[MACE-MPA-0 (machine-learned potential)] Ta (Im-3m), neutral Ta vacancy, 32-atom cell, from the pure elements: defect formation enthalpy ΔHf = 2.92 eV; vs lab value: Ta (Im-3m): vacancy formation energy = 300 kJ/mol
[DFT (LDA)] rhombohedral GaAl4As5 (gallium aluminum arsenide) (R3m, rhombohedral), (11-20) facet, slab thickness = 4.1 Å (remark: doubtful: it includes the strain energy of another functional's geometry): surface energy σ = 0.73 J m-2